First-principles data

orthorhombic silicon carbodiimide nitride (Aea2), Al(i); hybrid DFT (HSE06) (remark: a lower state may be missing; a charge may not be stable; the carriers may be the host's own; a further charge may be stable; this method missed its lab check); lower end of the stable charge-state range: -4 e
cubic dysprosium(III) oxide, Zr(Dy), on the 8a site with 6 O neighbours at a mean 2.28 Å; hybrid DFT (HSE06) (remark: a lower state may be missing; a charge may not be stable; a further charge may be stable; this method missed its lab check); lower end of the stable charge-state range: -1 e
monoclinic Al7BN8 (Cm), In(B), an ordered alloy; hybrid DFT (HSE06) (remark: the carriers may be the host's own; a charge may not be stable); lower end of the stable charge-state range: -2 e
wurtzite cadmium(II) sulfide (P63mc), Al(i); r2SCAN+rVV10 with HSE06 band edges (remark: a further charge may be stable; a lower state may be missing); lower end of the stable charge-state range: 0.00 e
o-hafnium dioxide (Pca21), Ti(Hf); hybrid DFT (HSE06) (remark: this method missed its lab check); lower end of the stable charge-state range: -2 e
4H-carborundum (P63mc), Ru(C), on the 2a site with 4 Si neighbours at a mean 1.89 Å; DD-RSH-CAM (remark: a charge may not be stable); lower end of the stable charge-state range: -2 e
α-aluminium oxide, Cu(Al); DD-RSH-CAM (remark: this method missed its lab check); lower end of the stable charge-state range: -2 e
alpha-quartz SiO2 (P3221), interstitial C; DD-RSH-CAM (remark: a lower state may be missing; this method missed its lab check); lower end of the stable charge-state range: -2 e
2H-tungsten(IV) selenide, Rh(W); DD-RSH-CAM (remark: a charge may not be stable); lower end of the stable charge-state range: -2 e
orthorhombic disilicon dinitride oxide (Cmc21), Ru(i); DD-RSH-CAM (remark: a lower state may be missing; the carriers may be the host's own; a charge may not be stable; this method missed its lab check); lower end of the stable charge-state range: -3 e
hexagonal La2O3 (P-3m1), Ce on La's site; hybrid DFT (HSE06) (remark: a charge may not be stable; a further charge may be stable; not checked against measurements); lower end of the stable charge-state range: -1 e
MgO (Fm-3m), interstitial Mn; DD-RSH-CAM (remark: a lower state may be missing; this method missed its lab check); lower end of the stable charge-state range: 0.00 e
cubic yttrium(III) oxide, Al(i); hybrid DFT (HSE06) (remark: a lower state may be missing; the carriers may be the host's own; a charge may not be stable; this method missed its lab check); lower end of the stable charge-state range: -1 e
wurtzite BeO (P63mc), interstitial Ru; r2SCAN with HSE06 band edges (remark: a lower state may be missing; a further charge may be stable); lower end of the stable charge-state range: -4 e
2H-molybdenum(IV) telluride (P63/mmc), Si(Te); r2SCAN+rVV10 with HSE06 band edges (remark: a lower state may be missing); lower end of the stable charge-state range: -1 e
cubic In4AsP3 (P-43m), Ta(i), an ordered alloy; hybrid DFT (HSE06) (remark: a lower state may be missing; this method missed its lab check); lower end of the stable charge-state range: 0.00 e
zinc-blende indium monoarsenide, Nb(In); r2SCAN+rVV10 with HSE06 band edges (remark: this method missed its lab check); lower end of the stable charge-state range: 0.00 e
HfSiO4 (I41/amd), Y on Hf's site; DD-RSH-CAM (remark: a lower state may be missing; a further charge may be stable; this method missed its lab check); lower end of the stable charge-state range: -1 e
cubic gallium monophosphide, Fe(Ga); hybrid DFT (HSE06) (remark: a charge may not be stable; this method missed its lab check); lower end of the stable charge-state range: -2 e
monoclinic hafnium zirconate (P21), Mg(Hf), an ordered alloy; r2SCAN with HSE06 band edges; lower end of the stable charge-state range: -2 e
2H-aluminium nitride, Zn(i); hybrid DFT (HSE06) (remark: a lower state may be missing; a charge may not be stable; this method missed its lab check); lower end of the stable charge-state range: -1 e
rhombohedral yttrium oxide fluoride (R-3m), Hf(Y); DD-RSH-CAM (remark: the carriers may be the host's own; a charge may not be stable; this method missed its lab check); lower end of the stable charge-state range: -1 e
cubic gallium monoarsenide, Bi(Ga); r2SCAN with HSE06 band edges; lower end of the stable charge-state range: 0.00 e
h-boron nitride (P63/mmc), P(N); r2SCAN+rVV10 with HSE06 band edges (remark: a charge may not be stable); lower end of the stable charge-state range: -2 e